{"compound": "ZnO (P63mc) with Br on 6.25% of the O sites (2.6×10²¹ cm⁻³)", "system": "periodic array of neutral dopants, at the undoped r2SCAN lattice, site symmetry 3m", "method": "DFT-r2SCAN", "remark": "not checked against measurements", "mean nearest-neighbor distance of Br [Å]": 2.410, "shortest nearest-neighbor distance of Br [Å]": 2.381, "longest nearest-neighbor distance of Br [Å]": 2.497, "displacement of Br from the lattice site [Å]": 0.17, "mean nearest-neighbor distance of the replaced atom in the undoped host [Å]": 1.973}